Computed values

With linear response in r2SCAN, we obtain for Tc2MoHf3Ge3 (No. 38) an electron-phonon coupling λ in r2SCAN of 0.44.

Calculations on ZnSrSi (No. 194) with DFT (PBEsol) yield a resistivity at 300 K of a square wire 8 nm wide of 78.1 μΩ cm.

Calculations on Th3Be2Ge3H (P-62m) with DFT (r2SCAN) yield a phonon-limited resistivity at 300 K along the best direction in r2SCAN of 57.04 μΩ cm, a ratio of the highest to the lowest resistivity by direction in r2SCAN of 1.91, a phonon-limited resistivity at 77 K by Ziman's formula in r2SCAN of 8.73 μΩ cm, a rise of the phonon-limited resistivity with temperature at 300 K of 0.38 % per K, a Drude lifetime of the electrons at 300 K in r2SCAN of 12.5 fs and a plasma energy in r2SCAN of 2.40 eV.

Calculations on lead indium tantalate (No. 146) with hybrid DFT (HSE06) yield a calculated least direct gap of 4.05 eV, a density of 9.62 g/cm³ and an energy above competing phases of 46 meV/atom.

With DFT (r2SCAN), we obtain for Sn3Cu2Tl2Se8 (No. 12) a magnetic moment of 0.00 μB/atom.

With r2SCAN+rVV10, we obtain for ThNa2P2 (No. 164) (remark: without LO-TO splitting) a highest zone-center phonon of 270 cm-1.

Calculations on AlAg2Zr2 (No. 139) with r2SCAN, for the best-conducting or the mean polarisation (remark: above a zero of ε1 at 1.00 eV that is too damped to count) yield an energy of the lowest plasmon for the best-conducting or the mean polarisation of 12.87 eV.

With DFT (PBEsol), we obtain for IrMgLi2Si (No. 160) a formation energy of -0.46 eV/atom.

With DFT (r2SCAN), we obtain for Hg3Se2Cl2 (No. 199) a formation energy of -0.57 eV/atom.

Calculations on InNaH4 (No. 63) with r2SCAN+rVV10 yield a volume of 14.5 Å³/atom.

With DFT (r2SCAN), we obtain for NaNbMoO6 (Cm) (remark: without LO-TO splitting) a highest zone-center phonon of 959 cm-1.

With DFT (r2SCAN), we obtain for Be2CuIr (No. 123) a density of 11.12 g/cm³, a cohesive energy of 5.11 eV/atom and a states at Fermi level of 0.236 per eV per atom.

Calculations on LaAgCs2F6 (No. 225) with DFT (r2SCAN) yield a density of 4.89 g/cm³, an energy above competing phases of 61 meV/atom and a cohesive energy of 4.49 eV/atom.

Calculations on BaMo3Te3 (P63/m) (wavelength: 633, thickness: 10) with r2SCAN+rVV10 yield a least plasma energy over polarisations of 0.82 eV, a width of the clear window above the lowest plasmon of 0.00 eV, a reflectance at 633 nm of 39 %, a plasmonic quality −ε1/ε2 at 633 nm of 0.00, a lightness L* of 70 and a redness a* of -1.

With r2SCAN+rVV10 with independent particles and HSE06's gap, we obtain for InSc2Au3O6 (No. 193) an electronic permittivity by independent particles of 5.90, a spread of the onset of absorption between polarisations of 0.16 eV, a limiting solar efficiency of a film 500 nm thick of 2.7 % and an absorption coefficient at 589 nm of 0.00 per μm.

With DFT (r2SCAN), we obtain for CdTl2Se2 (No. 72) an electronic permittivity of 9.35.

Calculations on MoIn4S2 (P3m1) with r2SCAN+rVV10 yield a density of 6.51 g/cm³, an energy above competing phases of 40 meV/atom, a cohesive energy of 3.64 eV/atom and a states at Fermi level of 0.32 per eV per atom.

With DFT (r2SCAN), we obtain for dysprosium metaborate (No. 5) a density of 4.11 g/cm³ and an energy above competing phases of 67 meV/atom.

With r2SCAN+rVV10, we obtain for Pb3TlTe3I (No. 221) a magnetic moment of 0.00 μB/atom.

With r2SCAN+rVV10, we obtain for ArHfCl3 (No. 194) a density of 3.94 g/cm³, an energy above competing phases of 35 meV/atom, a cohesive energy of 3.76 eV/atom and a states at Fermi level of 0.05 per eV per atom.

With DFT-LDA, we obtain for ZnSc3C (No. 221) a formation energy of -0.45 eV/atom.

With r2SCAN+rVV10, we obtain for In2C3N6 (No. 12) a density of 3.83 g/cm³, an energy above competing phases of 21 meV/atom and a cohesive energy of 5.25 eV/atom.

With r2SCAN+rVV10, we obtain for NbWO7Cl (No. 1) a formation energy of -1.84 eV/atom.

Calculations on zinc-blende ZnSe with DD-r2SCANH with spin-orbit coupling yield an excess of the least direct gap over the band gap by DD-r2SCANH of 0.00 eV.

Calculations on SnPbK2Sb2 (No. 156) with r2SCAN+rVV10 yield a density of 4.90 g/cm³, an energy above competing phases of 4 meV/atom and a cohesive energy of 2.75 eV/atom.

Calculations on titanium(III) oxide (No. 12) with r2SCAN+rVV10, from the optical spectrum yield a plasma energy of the free electrons of 3.28 eV.

With r2SCAN+rVV10, we obtain for CoTeSeCl (No. 12) a plasmonic quality −ε1/ε2 at 1064 nm of 0.00.

With DFT (PBEsol), we obtain for HgPd5P (No. 123) a resistivity at 300 K of a square wire 8 nm wide of 24.8 μΩ cm.

Calculations on In2Hg3Te5Br2 (No. 44) with r2SCAN with spin-orbit coupling yield a Rashba coefficient of the conduction edge in r2SCAN of 1.14 eV Å, a share of the conduction edge's spins on one axis in r2SCAN of 94 %, an overall share of the conduction edge's spins on one axis in r2SCAN of 94 % and a valley splitting of the valence edge in r2SCAN of 0.000 meV.

Calculations on CaTe3 (No. 123) with r2SCAN+rVV10 yield a formation energy of -0.89 eV/atom.

With DFT (r2SCAN), we obtain for Na4SnGe2S6 (C2) a magnetic moment of 0.00 μB/atom.

Calculations on HgCu2Zr (No. 225) with DFT (r2SCAN) yield a least plasma energy over polarisations of 4.41 eV, a share of sunlight that a flat surface absorbs of 50 %, a plasmonic quality −ε1/ε2 at 633 nm of 0.00, a reflectance at 633 nm of 46 % and a share of daylight that a film 10 nm thick passes of 38 %.